{"compound": "BeCdSe2", "space_group": "I-42d", "method": "GW (G0W0@HSE06)", "calculated energy band gap [eV]": 3.29}
{"compound": "Hf2ZrCrN2", "space_group": "Amm2", "method": "PBEsol+DMFT", "largest long-lived d-shell local moment in the paramagnetic state [μB]": 1.638, "largest unscreened (instantaneous) d-shell local moment [μB]": 2.590, "mass enhancement m*/m": 2.638}
{"compound": "BeZn4Se3Te2", "space_group": "Imm2", "system": "ε_[010] = -0.5%, uniaxial", "method": "GGA-PBEsol", "strain energy [meV per atom]": 0.148, "uniaxial stress (tension positive) [GPa]": -0.407}
{"compound": "NdInOSe2", "space_group": "P4/nmm", "system": "pressure: 4.5 GPa", "method": "HSE", "total magnetic moment per atom [μB per atom]": 0.60}